Calculated properties

Q: What does optB88-vdW give for tetragonal Ba<sub>3</sub>SrIn<sub>4</sub>P<sub>4</sub> (I4mm, No. 107)?
A: The electronic DOS in a window of about ±0.4 eV centered on the Fermi energy is 0.323 states/eV per atom.

Task: estimate the SG4 result for TiCu3Al2 (P63/mmc).
Answer: electronic DOS in a window of about ±0.4 eV centered on the Fermi energy 0.467 states/eV per atom

Q: What does r2SCAN+D3(BJ)-ATM give for Mg2RhSi (P63/mmc) (remark: doubtful)?
A: The electronic DOS in a window of about ±0.4 eV centered on the Fermi energy is 0.203 states/eV per atom.

Q: What does DFT-PBEsol give for a neutral Gd vacancy (20-fold site) in hexagonal GdCo<sub>4</sub>B (P6/mmm, No. 191) (36 atoms per supercell)?
A: The electronic DOS in a window of about ±0.4 eV centered on the Fermi energy is 1.123 states/eV per atom, the DOS spin polarization near E<sub>F</sub> is -44.89 % and the largest on-site spin moment is 6.851 μ_B.

Q: What does DFT-PBEsol give for orthorhombic La<sub>2</sub>AuCu<sub>4</sub>Si<sub>3</sub> (C222, No. 21)?
A: The electronic DOS in a window of about ±0.4 eV centered on the Fermi energy is 0.440 states/eV per atom.

Q: What does DFT-PBEsol give for neutral C on the N site (site 3 of 3) in tetragonal Hf<sub>4</sub>ZrC<sub>2</sub>N<sub>3</sub> (I4mm, No. 107) (50 atoms per supercell)?
A: The electronic DOS in a window of about ±0.4 eV centered on the Fermi energy is 0.245 states/eV per atom.

Q: What does r2SCAN+rVV10 give for Si substituting for As (9-fold site) in hexagonal ScRh<sub>6</sub>As<sub>4</sub> (P-6m2, No. 187) (1 out of 12)?
A: The electronic DOS in a window of about ±0.4 eV centered on the Fermi energy is 0.500 states/eV per atom.

Task: estimate the hybrid DFT (HSE06) result for Hg substituting for Au (site 2 of 2) in hexagonal SrAuAs (P-6m2, No. 187) (1 out of 12).
Answer: electronic DOS in a window of about ±0.4 eV centered on the Fermi energy 0.129 states/eV per atom

Q: What does r2SCAN+rVV10 give for In substituting for Ni in L10 NiFe (1 out of 16)?
A: The electronic DOS in a window of about ±0.4 eV centered on the Fermi energy is 0.605 states/eV per atom, the DOS spin polarization near E<sub>F</sub> is -52.41 % and the largest on-site spin moment is 2.943 μ_B.

Task: estimate the HISS result for monoclinic HfNb<sub>2</sub>Si<sub>2</sub>C<sub>5</sub> (Cm, No. 8) (remark: doubtful: the cell isn't fully relaxed).
Answer: electronic DOS in a window of about ±0.4 eV centered on the Fermi energy 0.224 states/eV per atom

Task: estimate the DFT (r2SCAN) result for neutral Ni on the Ta site (site 2 of 2) in hexagonal Ta<sub>3</sub>NiS<sub>6</sub> (P6<sub>3</sub>22, No. 182) (40 atoms per supercell).
Answer: electronic DOS in a window of about ±0.4 eV centered on the Fermi energy 0.373 states/eV per atom, DOS spin polarization near E<sub>F</sub> -6.97 %, net spin magnetisation per cell 6.527 μ_B and largest on-site spin moment 1.176 μ_B

Task: estimate the WC result for orthorhombic Ag<sub>2</sub>In<sub>3</sub>Sn<sub>3</sub> (C222, No. 21).
Answer: electronic DOS in a window of about ±0.4 eV centered on the Fermi energy 0.395 states/eV per atom

Q: What does BEEF-vdW give for triclinic TaV<sub>2</sub>Ir<sub>3</sub>Rh<sub>3</sub>Co<sub>3</sub> (P-1, No. 2)?
A: The electronic DOS in a window of about ±0.4 eV centered on the Fermi energy is 0.833 states/eV per atom and the ΔH<sub>mix</sub> relative to VIrRhCo (Pmmm) and TaIrRhCo (Pmmm) is 12.13 meV/atom.

Task: estimate the MVS result for a neutral Te vacancy (site 1 of 3) in trigonal TaW<sub>3</sub>Se<sub>5</sub>Te<sub>3</sub> (P3m1, No. 156) (48 atoms per supercell) (remark: doubtful: the cells may differ in a second way, such as a distortion that only some of them made, so their differences needn't come from the stated change).
Answer: electronic DOS in a window of about ±0.4 eV centered on the Fermi energy 0.236 states/eV per atom

Task: estimate the DFT (r2SCAN) result for Sc3Ir2Sn (P4/mmm).
Answer: electronic DOS in a window of about ±0.4 eV centered on the Fermi energy 0.413 states/eV per atom

Q: What does DFT (r2SCAN) give for neutral Ni on the Pt site in tetragonal Co<sub>2</sub>PtNi (I4/mmm, No. 139) (36 atoms per supercell)?
A: The electronic DOS in a window of about ±0.4 eV centered on the Fermi energy is 0.814 states/eV per atom, the DOS spin polarization near E<sub>F</sub> is -65.88 %, the net spin magnetisation per cell is 45.97 μ_B and the largest on-site spin moment is 2.090 μ_B.

Q: What does DFT (r2SCAN) give for Hf substituting for La in La2Zn3Al6 (P31m) (1 in 6)?
A: The electronic DOS in a window of about ±0.4 eV centered on the Fermi energy is 0.247 states/eV per atom.

Task: estimate the DFT-PBEsol result for tetragonal LaZrAs (P4/nmm, No. 129).
Answer: electronic DOS in a window of about ±0.4 eV centered on the Fermi energy 0.875 states/eV per atom

Task: estimate the hybrid DFT (HSE06) result for Au substituting for Pt (next to 12 Pt) in rhombohedral Ru<sub>2</sub>Pt<sub>3</sub> (R-3m, No. 166) (1 out of 21).
Answer: electronic DOS in a window of about ±0.4 eV centered on the Fermi energy 0.798 states/eV per atom

Task: estimate the HSEsol result for S substituting for P in monoclinic Y<sub>2</sub>Pt<sub>6</sub>P (C2/m, No. 12) (with 16.7% sulfur).
Answer: electronic DOS in a window of about ±0.4 eV centered on the Fermi energy 0.296 states/eV per atom

Q: What does HISS give for Bi substituting for Ge (9-fold site) in hexagonal ScNi<sub>6</sub>Ge<sub>4</sub> (P-6m2, No. 187) (1 out of 12) (remark: doubtful: the average over energy may be far from the value at the Fermi level itself, and can even change the other way)?
A: The electronic DOS in a window of about ±0.4 eV centered on the Fermi energy is 0.372 states/eV per atom.

Q: What does r2SCAN-L give for Pt substituting for Ni in hexagonal nickel nitride (Ni<sub>3</sub>N) (P6<sub>3</sub>22, No. 182) (1 out of 18)?
A: The electronic DOS in a window of about ±0.4 eV centered on the Fermi energy is 0.706 states/eV per atom.

Q: What does r2SCAN+D3(BJ) give for neutral Cu on the Pd site (13-fold site) in hexagonal Pd<sub>6</sub>Cu<sub>2</sub>Ge (P-62m, No. 189) (27 atoms per supercell)?
A: The electronic DOS in a window of about ±0.4 eV centered on the Fermi energy is 0.475 states/eV per atom.

Task: estimate the DFT (r2SCAN) result for a neutral Sr vacancy in tetragonal Sr<sub>2</sub>Au<sub>4</sub>InGa<sub>3</sub> (P-4m2, No. 115) (30 atoms per supercell).
Answer: electronic DOS in a window of about ±0.4 eV centered on the Fermi energy 0.428 states/eV per atom

Q: What does DFT-PBEsol give for Sr2CrReO6 (Fm-3m) (remark: doubtful)?
A: The electronic DOS in a window of about ±0.4 eV centered on the Fermi energy is 0.254 states/eV per atom, the DOS spin polarization near E<sub>F</sub> is -62.85 % and the largest on-site spin moment is 2.193 μ_B.

Task: estimate the N12 result for neutral interstitial Ga in tetragonal La<sub>2</sub>Pt<sub>3</sub>NiGa<sub>4</sub> (P-4m2, No. 115) (30 atoms per supercell).
Answer: electronic DOS in a window of about ±0.4 eV centered on the Fermi energy 0.617 states/eV per atom

Task: estimate the DFT (r2SCAN) result for a neutral H interstitial in PdAu12Ag3 (P4/mmm) (32-atom cell).
Answer: electronic DOS in a window of about ±0.4 eV centered on the Fermi energy 0.290 states/eV per atom

Task: estimate the DFT-PBEsol result for Cd substituting for Mg (site 2 of 2) in tetragonal Mg<sub>2</sub>ZrFeRh<sub>4</sub> (P4/mmm, No. 123) (1 out of 8).
Answer: electronic DOS in a window of about ±0.4 eV centered on the Fermi energy 0.383 states/eV per atom, DOS spin polarization near E<sub>F</sub> -5.54 %, net spin magnetisation per cell 16.98 μ_B and largest on-site spin moment 3.263 μ_B

Task: estimate the revTPSS result for Nb3S4 (P63/m).
Answer: electronic DOS in a window of about ±0.4 eV centered on the Fermi energy 0.442 states/eV per atom

Q: What does DFT (LDA) give for L12 titanium trialuminide (Pm-3m, No. 221)?
A: The electronic DOS in a window of about ±0.4 eV centered on the Fermi energy is 0.560 states/eV per atom.

Task: estimate the DFT (r2SCAN) result for trigonal Rh<sub>5</sub>Co<sub>7</sub> (P3m1, No. 156).
Answer: electronic DOS in a window of about ±0.4 eV centered on the Fermi energy 0.892 states/eV per atom, DOS spin polarization near E<sub>F</sub> -36.48 % and largest on-site spin moment 2.103 μ_B

Q: What does DFT (r2SCAN) give for trigonal Sc<sub>4</sub>Ni<sub>6</sub>SiGe (P-3m1, No. 164)?
A: The electronic DOS in a window of about ±0.4 eV centered on the Fermi energy is 0.562 states/eV per atom and the ΔH<sub>mix</sub> relative to Sc<sub>2</sub>Ni<sub>3</sub>Si (P63/mmc) and Sc<sub>2</sub>Ni<sub>3</sub>Ge (P63/mmc) is -1.207 meV/atom.